Computed values

[RPBE//r²SCAN+rVV10] mono-Cl-terminated Ge(100)-(2×1) (one Cl bonded to each dimer atom), etch step (*Ge)GeCl3 → *GeCl + GeCl2(g) (GeCl2 leaving; once the site has reacted with 2 HCl), 1.28 nm² supercell (remark: r2SCAN+rVV10 missed its lab check on barriers; includes the strain of a crowded layer): reaction barrier = 0.79 eV, ETS − E_products(ads) = 1.37 eV
[HSE06-D3(BJ)//r²SCAN+rVV10 with a CCSD(T) cluster correction] a-SiO2 with Si-CH3 species at an areal density of 4.1 nm⁻², etch step (*O)2Si(CH3)2 + HCl(g) → (*O)SiCl(CH3)2 + *OH (HCl breaking the Si-O back bond), fourfold-coordinated Si, initially 1.64/1.65 Å from its O neighbors and 1.84/1.85 Å from its C neighbors, 1.65 Å bond dissociates, 1.45 nm² simulation cell (remark: r2SCAN+rVV10 missed its lab check on barriers; may include the release of crowding strain; one patch of a glass that a learned potential made; one site of one small amorphous model): reaction barrier measured from the adsorbed initial state = 1.55 eV, saddle-point energy relative to the separated-reactant asymptote = 1.26 eV, activation energy of the reverse reaction = 0.80 eV
[r²SCAN+rVV10] β-Si3N4(0001) bearing 6.0 NH2 groups and 6.0 NH groups per nm², reaction N-H* + Hf(NEt2)4 → N-Hf(NEt2)3* + HNEt2 (first ligand exchange), 1.50 nm² supercell (remark: this method missed its lab check on barriers): activation energy with respect to the adsorbed reactant = 1.17 eV, ΔETS with reactants at infinite separation as reference = 0.18 eV, barrier for the back reaction of the adsorbed products = 0.20 eV
[HSE06-D3(BJ)//r²SCAN+rVV10] otherwise H-covered 4H-SiC(0001) with bilayer steps, reaction CH3Cl(g) → CH3* + Cl* (dissociative adsorption; CH3 goes to the C atom and Cl to the Si atom) at an atom of a step's edge and a top atom bonded to it (bare C and bare Si), 2.62 nm² cell (remark: r2SCAN+rVV10 missed its lab check on barriers): activation energy with respect to the adsorbed reactant = 1.04 eV, ΔETS with reactants at infinite separation as reference = 0.15 eV, reverse reaction barrier = 4.02 eV